Crystal  Space group  Case  Theory  Remark  Result
PbxCr1−xS (x = 0.875)  Fm-3m, cubic  configurationally random alloy  r²SCAN+rVV10  -  mean absolute spin magnetic moment within Cr atomic spheres 3.46 μ_B
Sr2NiWO6  I4/m  (001) surface, ending in half a plane of Sr2O2 over NiWO4  r²SCAN+U  -  surface energy γ 1.39 J/m²
lithium tungsten oxide (Li4WO5)  P-1, triclinic  substitutional Mg on the Li site, Wyckoff position 1a (0, 0, 0)  r²SCAN with HSE06 band edges  further charges may be stable  (+/0) thermodynamic transition level above the valence band edge 3.96 eV; (+/0) thermodynamic transition level below the conduction band edge 1.10 eV
Zr-Ni-In compound Zr2Ni2In  P4/mbm, tetragonal  neutral Ni vacancy, Ni-rich growth conditions  r2SCAN  -  E_f 1.31 eV
MoK2O3S (100) surface  C2/m, monoclinic  top layer K, then O  r2SCAN  -  directionally averaged tensile surface stress -0.1 N/m
Mn3Al10  P63/mmc  (0001) surface, ending in Al over 3 Al and, on the other side, ending in 3 Al over Mn3Al3  r2SCAN  -  average surface formation energy 1.42 J/m²; half the trace of the mean surface stress tensor (tensile positive) 0.6 N/m
DyAlO3  Pnma  (110) surface, ending in O over half a plane of O and Dy, from the bulk band edges  r2SCAN  4f levels left out  ionization potential (IP) 7.08 eV
gallium antimonide  F-43m, cubic  He interstitial migration, zinc-blende, charge state 0  r2SCAN  -  energy barrier for three-dimensional migration 0.58 eV
rutile stannic oxide  -  complex of substitutional Zn on the Sn site and substitutional Zn on the Sn site  HSE06  the host may rearrange around Zn_Sn–Zn_Sn(-2)  (2-/3-) thermodynamic transition level above the valence band edge 2.24 eV; (2-/3-) thermodynamic transition level below the conduction band edge 0.60 eV
rubidium mercury selenide (Rb6HgSe4)  P6_3mc, hexagonal  (10-10) slab, top layer Rb, then 2 Rb, from the bulk band edges  r²SCAN+rVV10  -  EA 1.35 eV
monoclinic BiBa2SbO6 (31-1) surface  -  top layer O, then O and O  r2SCAN  -  directionally averaged tensile surface stress 0.3 N/m
Aurivillius-phase SrBi2Ta2O9  Cmc21  V on Ta's site  HSE06  -  ZPL position for electron capture by a center of charge 0 1.89 eV; E_rel (e⁻ capture at q = 0) 1.25 eV; avg. phonon energy (e⁻ capture at q = 0) 83 meV; lower bound on the Huang–Rhys factor S for electron capture in charge state 0 15.1; classical ΔEb for nonradiative electron capture at charge 0 0.08 eV
ordered AlSb0.125As0.875  F-43m, cubic  Al diffusion via vacancies, ion charge: 3, path: the easiest  r²SCAN on a learned potential's paths  -  migration barrier 2.02 eV
strontium lanthanum indium oxide (SrLaInO4)  Pca2_1, orthorhombic  substitutional Mg on the La site  r²SCAN with HSE06 band edges  -  (0/-) thermodynamic transition level above the valence band edge 1.04 eV; (0/-) thermodynamic transition level below the conduction band edge 3.27 eV
hafnium titanium platinum antimonide (HfTi2Pt4Sb4)  I-42m, tetragonal  (101) slab, top layer Sb, then Pt, from the bulk band edges  HSE06  -  ionization potential (IP) 5.14 eV
Al2O3  -  Si migration by the interstitial mechanism, corundum, charge +4  RPA+ on HSE06's orbitals  r2SCAN's barrier changed by +0.51 eV from the smaller supercell to the larger, so it may not be converged in the cell's size; r2SCAN's value in the smaller cell, where this and the later corrections are taken, differs from the larger cell's by 0.51 eV; this method missed its lab check  migration barrier in all three dimensions 3.35 eV